Formula & Space group & Case & Theory & Remark & Hafnium-177 hyperfine interaction tensor eigenvalue closest to zero [MHz] & Intermediate-magnitude principal value of the ¹⁷⁷Hf hyperfine tensor [MHz] & ¹⁷⁷Hf A-tensor eigenvalue of largest magnitude [MHz] \\
\hline
monoclinic HfO2 & P21/c & Ba on Hf's site next to N on O's site, charge +2, spin 1/2, on the O site with 3 Hf at a mean 2.08 Å, about C1 symmetry, nucleus: Hf with 6 O at 2.00 to 2.22 Å, 3.26 Å from the atom with the most spin & HSE06 hybrid DFT & the isotropic part lacks core polarization & 4.90 & 5.17 & 8.88 \\